Computed values

hexagonal UPtGe [No. 194]; DFT-r2SCAN; calculated band gap 0.0 eV